Calculated properties

| Compound | Space group | Case | Method | Remark | Total spin magnetic moment of the cell [μ_B] |
|---|---|---|---|---|---|
| Ba₂ZrTiN₄ | P4mm | point defect C_N (next to 1 Zr), 1/16 substitution | WC | doubtful | 1 |